At the r2SCAN level, CaMgS2 in R-3m shows a CBM effective mass of 0.46 m_0.
According to r2SCAN, cubic BaGeSi in P213, no. 198 has a formation energy from the elements of -0.50 eV/atom.
At the r2SCAN level, monoclinic Al6Sr13Ge8O in C2/m, no. 12 shows a Sr 4d partial density of states at the Fermi level per eV per Sr atom of 0.22, an Al 3p partial density of states at the Fermi level per eV per Al atom of 0.28, a Ge 4s partial density of states at the Fermi level per eV per Ge atom of 0.003, a Ge 4p partial density of states at the Fermi level per eV per Ge atom of 0.18 and an O 2p partial density of states at the Fermi level per eV per O atom of 0.019.
At the r2SCAN level, Y3Rh2Sn3 in Cmcm shows a mean Bader atomic volume of yttrium of 16.7 Å^3, a mean Bader atomic volume of rhodium of 25.6 Å^3 and a mean Bader atomic volume of tin of 27.8 Å^3.